SbFeO3 (R3c, #161), biaxial ε∥ = -0.5%, (0001) plane by DFT (PBEsol) -> largest spin moment on one atom 3.435 μB, energy relative to the unstrained cell 0.537 meV/atom, mean in-plane stress, positive in tension -1.291 GPa